Calculated properties

Crystal, Space group, Functional, Result
Ti₃B₄, Immm, r²SCAN, net magnetic moment μ 0.0 Bohr magnetons per atom
Hf₄Os₃Ir, Im3̄m, r²SCAN, shear modulus 92 GPa; modulus of elasticity 244 GPa
BaSiB2O6, P1, G0W0 from r²SCAN, "computed minimum direct gap minus fundamental gap from G0W0, excluding exciton binding 0.10 eV"
Hf2Co3Si, P63/mmc, r²SCAN, ρ_calc 11.65 g/cm^3; E_compound − E_competing phases 41 meV atom⁻¹; cohesion energy 5.78 eV atom⁻¹; DOS at the Fermi level 0.73 per eV per atom